PtIrCa6Sr2 (Fm-3m)
functional: r2SCAN
elastic constant C11: 61.8 GPa
elastic constant C12: 13.9 GPa
elastic constant C44: 12.9 GPa

AgSeO4 (P21/c)
functional: r²SCAN+rVV10
magnetization M: 0.0 Bohr magnetons per atom